bond scission in Ta(HBr)(NH$_2$)Br$_3$* to give Ta(NH$_2$)Br$_3$* and HBr* on the N-terminated ε-TaN(10$\bar{1}$1) slab by rev-vdW-DF2 (remark: this method puts whole depositions too far uphill) => energy of reaction with all species adsorbed separately -0.96 eV
MoO(NH$_2$)Cl$_4$* dissociation to MoOCl$_4$* + NH$_2$* on β-Mo$_2$N(001) (Mo/N termination) by optB88-vdW//rev-vdW-DF2 (remark: this method puts whole depositions too far uphill) => energy of reaction with all species adsorbed separately -1.75 eV
decomposition of adsorbed star-like C4 to adsorbed CCC and an adsorbed C atom over Mo(321), star-C4: three bare carbon atoms around a fourth by RPBE//rev-vdW-DF2 (remark: not checked against measurements) => energy of reaction with all species adsorbed separately -1.26 eV
surface reaction Al(CH$_3$)$_3$_ads → Al(CH$_3$)$_2$_ads + CH$_3$_ads over W(110) by r2SCAN+rVV10//rev-vdW-DF2 (remark: this method puts whole depositions too far uphill) => energy of reaction with all species adsorbed separately -0.70 eV
dissociation of adsorbed cyclo[CH$_2$CH$_2$CH$_2$CH$_2$CH] into cyclo[CH$_2$CH$_2$CH$_2$CHCH]* and H* on Al/Ni-terminated NiAl(110) by RPBE//rev-vdW-DF2 (remark: not checked against measurements) => energy of reaction with all species adsorbed separately -0.17 eV
the reaction Al(CH3)3Cl* → Al(CH3)2Cl* + CH3* on Al/Sc-terminated Al3Sc(111) by optB88-vdW//rev-vdW-DF2 (remark: this method puts whole depositions too far uphill; an adsorbate has partly split) => energy of reaction with all species adsorbed separately -0.54 eV
dissociation of Al(CH$_3$CH(CH$_2$)CH$_3$)Cl* into AlCl* and CH$_3$CH(CH$_2$)CH$_3$* on Al/Rh-terminated RhAl(110) by optB88-vdW//rev-vdW-DF2 (remark: this method puts whole depositions too far uphill) => energy of reaction with all species adsorbed separately 0.11 eV
the reaction CH4* → CH3* + H* on Co/Si-terminated CoSi(100) by RPBE//rev-vdW-DF2 (remark: not checked against measurements) => energy of reaction with all species adsorbed separately 0.34 eV
the reaction CH2C(O)CHC(CH2)O* → CH2C(CH)O* + CH2CO* on Ni(111) by RPBE//rev-vdW-DF2 (remark: not checked against measurements) => energy of reaction with all species adsorbed separately 0.82 eV
the reaction Ir(acac)3* → Ir(CH3C(O)CC(CH3)O)(acac)2* + H* on Ir(111) precovered with 23.6 B per nm², 1.61 nm² cell, acac: acetylacetonate by r2SCAN+rVV10//rev-vdW-DF2 (remark: this method puts whole depositions too far uphill; the surface itself rearranges; the layer rearranges into a higher form than its reference, and a lower one may exist; the search may have missed a lower arrangement of the layer) => energy of reaction with all species adsorbed separately -3.23 eV
Ru(0001) with 4.0 F/nm² on the terrace, etch step *RuOF2 + *F → RuOF3(g) (the Ru is an adatom, and takes F from the terrace), 1.01 nm² slab cell by rev-vdW-DF2//r2SCAN+rVV10 (remark: not checked against measurements; other bonds change too; the open-shell product is less sure) => reaction energy to the separated products 4.55 eV, reaction energy of the product desorption step 4.49 eV, desorption energy of the gaseous product relative to its most stable adsorbed state found 4.31 eV
otherwise H-covered Ge(001)-2×1, reaction SiH3* → SiH* + H2(g) (elimination from an adsorbed fragment; the group's H leaves with one of its own H atoms) at the two atoms of one dimer (Ge-SiH3 and Ge-H), 2.56 nm² cell by r2SCAN+rVV10 (remark: not checked against measurements) => reaction energy to the separated products 2.01 eV, ΔE$_{rxn}$ (adsorbed products, before desorption) 1.97 eV, E$_{des}$ (product) 0.04 eV
loss of one H atom from adsorbed AlHCl2 to the Cu(111) surface, leaving AlCl2* and H* by rev-vdW-DF2 (remark: this method puts whole depositions too far uphill) => energy of reaction with all species adsorbed separately -0.15 eV
bare TiN(100) surface, reaction MeSH → SMe* + H* (by S-H scission, on the surface's metal atoms; MeSH = methanethiol), in-plane cell area 1.16 nm² by RPBE//r2SCAN+rVV10 (remark: not checked against measurements) => reaction energy before product desorption, relative to the separated reactants -0.21 eV
a-SiO$_2$ (4.1 OH/nm²), reaction O-H* + Mo(cht)(CO)3 → O-Mo(CO)3(cht·H)* (Mo(cht)(CO)3 = tricarbonyl(cycloheptatriene)molybdenum) at a full inhibitor layer of trimethoxy(propyl)silane (bound by Si(nPr)(OMe)3 + H* → SiC5H13O2* + CH4O; 2.8 per nm²), less one molecule per cell,, in-plane cell area 1.45 nm² by optB88-vdW//r2SCAN+rVV10 (remark: not checked against measurements; one patch of a glass that a learned potential made; the slab has a lower form) => reaction energy before product desorption, relative to the separated reactants -0.66 eV
β-phase Si$_3$N$_4$(0001) covered by 6.0 OH and 6.0 NH per nm², reaction O-[C3H9Si]* + Hf(NMe2)4 → O-Hf(NMe2)3* + [C3H9Si]NMe2 (Hf(NMe2)4 = tetrakis(dimethylamido)hafnium) at a full inhibitor layer of (dimethylamino)trimethylsilane (bound by SiMe3(NMe2) + H* → SiC3H9* + C2H7N; 2.0 per nm²), in-plane cell area 1.50 nm² by HSE06-D3(BJ)//r2SCAN+rVV10 (remark: not checked against measurements; the slab has a lower form) => reaction energy before product desorption, relative to the separated reactants 1.22 eV, reaction energy from the separated reactants to the separated products -0.75 eV
clean Si(001)-2×1, strained by +1.5% in its plane, reaction Sb (second layer) + Si (top layer) → Sb (top layer) + Si (second layer) (direct exchange between the top two layers; the two bonded atoms swap places directly, with no adatom or vacancy to help), 2.44 nm² cell by rev-vdW-DF2//r2SCAN+rVV10 (remark: not checked against measurements; a bare dimer is flat rather than buckled in some state; on this stretched face a flat dimer may be lower) => reaction energy, E(products) − E(reactants) -0.85 eV
SiI* → I* + Si* on the Si-terminated (111) surface of CoSi$_2$ by RPBE//rev-vdW-DF2 (remark: not checked against measurements) => energy of reaction with all species adsorbed separately 0.13 eV
loss of one H from SiHOC(CH$_3$)(CHC(CH$_3$)(O))* to form SiOC(CH$_3$)(CHC(CH$_3$)(O))* and H* on rhodium (111) by optB88-vdW//rev-vdW-DF2 (remark: not checked against measurements) => energy of reaction with all species adsorbed separately -0.03 eV
CH$_3$C(CH$_2$)NC(CH$_3$)NC(CH$_3$)CH$_3$* dissociation to CH$_3$C(CH$_2$)NC(CH$_3$)NC(CH$_2$)CH$_3$* + H* on Ni-terminated δ-Ni$_2$Si(100) (cell axes ordered b < a < c) by rev-vdW-DF2 (remark: not checked against measurements) => energy of reaction with all species adsorbed separately -0.28 eV
a-HfO$_2$ (6.7 OH/nm²), reaction O-H* + HfCl4 → O-HfCl3* + HCl at a full inhibitor layer of acetylacetone (enol) (bound by Hacac + OH* → C5H7O2* + H2O; 3.3 per nm²), in-plane cell area 1.19 nm² by ωB97M-V//r2SCAN+rVV10 (remark: not checked against measurements; one patch of a glass that a learned potential made) => reaction energy before product desorption, relative to the separated reactants -0.84 eV, reaction energy from the separated reactants to the separated products -0.41 eV
CH$_3$CHO* → CH$_3$CO* + H* on Ni/Si-terminated NiSi(111) by optB88-vdW//rev-vdW-DF2 (remark: not checked against measurements) => energy of reaction with all species adsorbed separately -0.11 eV
the reaction Al(C2H5)2(Cp)* → Al(C2H5)2* + (Cp)* on Al/Co-terminated CoAl(110) by r2SCAN+rVV10//rev-vdW-DF2 (remark: this method puts whole depositions too far uphill; the slab's lower magnetic state isn't used) => energy of reaction with all species adsorbed separately 0.33 eV
Co (0001), bare, reaction C4H9S* → C4H8 + SH* at a full inhibitor layer of butanethiol (bound by BuSH → C4H9S* + ½ H2; 6.1 per nm²), in-plane cell area 1.47 nm² by RPBE//r2SCAN+rVV10 (remark: r2SCAN+rVV10 missed its lab check on layers' densities and losses) => ΔE$_{rxn}$ to the adsorbed products 0.39 eV, reaction energy to the separated products -0.11 eV, byproduct desorption energy, E$_{des}$ -0.50 eV